DFT results

| crystal | case | method | remark | enthalpy at 298 K relative to the separated reactants [kJ/mol] |
|---|---|---|---|---|
| prereaction complex for the insertion Nb(CH3)3Cl2(g) + SiCl2(g) → Nb(SiCl2CH3)(CH3)2Cl2(g) | singlet | PW6B95-D3(BJ)//ωB97X-D3(BJ) | not checked against measurements | -23.6 |
| reactant complex of the gas-phase reaction MoH2Cp2 + Si(OH)(CH3)(OSiH3)2 → MoH(OSi(CH3)(OSiH3)2)Cp2 + H2 | singlet; second reactant: a molecular model of a silanol beside a methyl; surface modeled: a low-k organosilicate | PW6B95-D3(BJ)//ωB97X-D3(BJ) | not checked against measurements | -53.9 |
| product complex of the gas-phase protolysis Rh(MeCp)(chd) + PH3 → Rh(PH2)(chd) + MeCpH | singlet; MeCpH: 1-methylcyclopentadiene, chd: 1,3-cyclohexadiene | r2SCAN-D4//ωB97X-D3(BJ) | not checked against measurements | 25.8 |
| the product complex of the gas-phase protolysis ScCp2Cl + HCl → ScCpCl2 + CpH | singlet | PW6B95-D3(BJ)//ωB97X-D3(BJ) | not checked against measurements | -66.7 |
| pre-reactive complex for gas-phase ligand exchange between TaHCl4 and BH3 to form TaH2Cl3 and BH2Cl | singlet | PW6B95-D3(BJ)//ωB97X-D3(BJ) | not checked against measurements | -147.5 |
| the reactant complex of the gas-phase ligand exchange Ti(CH3)2Cp2 + Zn(C2H5)2 → Ti(C2H5)(CH3)Cp2 + Zn(C2H5)(CH3) | singlet | ωB97M-V//ωB97X-D3(BJ) | not checked against measurements | -25.6 |
| the product complex of the gas-phase protolysis NiCp2 + HBr → NiCpBr + CpH | triplet | PBE0-D3(BJ)//ωB97X-D3(BJ) | not checked against measurements | -43.4 |
| product complex of the gas-phase abstraction Rh(EtCp)(chd) + F → Rh(cyclo[CH2CHCHCHCHCH])(EtCp) + HF | doublet; chd: 1,3-cyclohexadiene | ωB97M-V//ωB97X-D3(BJ) | not checked against measurements | -255.3 |
| the reactant complex of the gas-phase reaction Hf(CH3O)3Cp + SiH(OSiH3)3 → HfH(CH3O)3 + Si(OSiH3)3(cyclo[CHCHCHCHCH]) | singlet; second reactant: a molecular model of a hydride; surface modeled: silica | r2SCAN-D4//ωB97X-D3(BJ) | not checked against measurements | -47.4 |
| the reactant complex of the gas-phase protolysis Sn(N(CH3)2)4 + HCOOH → Sn(N(CH3)2)3(HCOO) + HN(CH3)2 | singlet | r2SCAN-D4//ωB97X-D3(BJ) | not checked against measurements | -57.8 |
| initial complex formed between Nb(NH2)2F3 and NH3 in the gas phase before protolytic cleavage to Nb(NH2)3F2 and HF | singlet | PW6B95-D3(BJ)//ωB97X-D3(BJ) | not checked against measurements | -76.4 |
| the reactant complex of the gas-phase protolysis TaH3Cp2 + CH3CH2OH → TaH2(CH3CH2O)Cp2 + H2 | singlet | ωB97M-V//ωB97X-D3(BJ) | not checked against measurements | -27.5 |
| post-reactive complex for Rh(CH3)F5 + Al(CH3)3 → Rh(CH3)2F4 + Al(CH3)2F (ligand exchange, gas phase) | quartet | r2SCAN-D4//ωB97X-D3(BJ) | not checked against measurements; a species has a lower, rearranged form; a species is a high-lying quartet, not what would really form | -487.6 |
| intermediate of the gas-phase oxidative addition Ir(C2H4)Cp + CH4 → IrH(C2H4)(CH3)Cp | singlet, with both the old and the new bonds | PBE0-D3(BJ)//ωB97X-D3(BJ) | not checked against measurements | -31.3 |
| product complex of the gas-phase reaction Hf(CH3O)(MeCp)2(CH3) + SiH(NH2)3 → HfH(CH3O)(MeCp)(CH3) + Si(NH2)3(cyclo[C(CH3)CHCHCHCH]) | singlet; second reactant: a molecular model of a hydride on nitride; surface modeled: silicon nitride | PBE0-D3(BJ)//ωB97X-D3(BJ) | not checked against measurements | 71.7 |
| reactant complex of the gas-phase abstraction Ni(dmap)2 + OH → Ni(CH3N(CH2)CH2CH(CH3)O)(dmap) + H2O | doublet; dmap: 1-dimethylamino-2-propoxide | PBE0-D3(BJ)//ωB97X-D3(BJ) | not checked against measurements | -140.4 |
| intermediate complex in the gas-phase insertion reaction of MoO2Cl2 with GeH2 forming MoO2(GeH2Cl)Cl | singlet, with both the old and the new bonds | PBE0-D3(BJ)//ωB97X-D3(BJ) | not checked against measurements | -141.1 |
| the reactant complex of the gas-phase abstraction AlH(CH3)2 + F → AlH(CH2)(CH3) + HF | doublet | ωB97M-V//ωB97X-D3(BJ) | not checked against measurements | -344.0 |
| prereaction complex for the insertion NbCl5(g) + SiHCl(g) → Nb(SiHCl2)Cl4(g) | singlet | ωB97M-V//ωB97X-D3(BJ) | not checked against measurements | -101.1 |
| pre-reactive complex for gas-phase ligand exchange between Ta(CH3)Cl4 and Al(CH3)3 to form Ta(CH3)2Cl3 and Al(CH3)2Cl | singlet | r2SCAN-D4//ωB97X-D3(BJ) | not checked against measurements | -26.4 |
| the reactant complex of the gas-phase protolysis Co(acac)2 + H2O2 → Co(acac)(OOH) + Hacac | quartet; Hacac: acetylacetone (enol), acac: acetylacetonate | ωB97M-V//ωB97X-D3(BJ) | not checked against measurements | -40.2 |
| the reactant complex of the gas-phase protolysis MoCp2Cl2 + HCl → MoCpCl3 + CpH | singlet | PBE0-D3(BJ)//ωB97X-D3(BJ) | not checked against measurements | -45.3 |
| initial complex formed between SiH2IOH and H2O in the gas phase before protolytic cleavage to SiH2(OH)2 and HI | singlet | r2SCAN-D4//ωB97X-D3(BJ) | not checked against measurements | -31.2 |
| the product complex of the gas-phase protolysis HfH2I2 + H2 → HfH3I + HI | singlet | ωB97M-V//ωB97X-D3(BJ) | not checked against measurements | 154.2 |